First-principles data

formula, space group, case, functional, remark, result
TiTaHf2O8, "Pmm2, orthorhombic", -, HSE, -, highest spin moment of any atom 0.668 μB
Cr2FeMn3O8, "R-3m, rhombohedral", -, r²SCAN, -, highest spin moment of any atom 4.390 μB
VFeSb, F-43m, on the lattice of NbFeSb, MS2, doubtful, highest spin moment of any atom 1.281 μB
Mn3Sr2P4, "Ibam, orthorhombic", -, GGA-PBE, -, highest spin moment of any atom 1.780 μB
Ni3MnF8, "P2/m, monoclinic", -2.4% biaxial strain in the (001) plane, LAK, -, highest spin moment of any atom 4.565 μB
AlFeBi2O6, "R3, rhombohedral", +0.75% uniaxial strain along [0001], GGA-PBEsol, not the ground state, highest spin moment of any atom 3.950 μB; ΔE vs. the undeformed cell 0.226 meV atom⁻¹; applied uniaxial stress (σ > 0 for tension) 1.156 GPa
MnCuCsF5, "Imma, orthorhombic", -, r²SCAN, -, highest spin moment of any atom 4.490 μB
VOCl (vanadium oxymonochloride), -, "2D slab, -1% biaxial strain in its plane", r²SCAN, -, highest spin moment of any atom 1.876 μB; ΔE vs. the undeformed cell 2.382 meV atom⁻¹; avg. in-plane σ2D (tension > 0) -1.587 N/m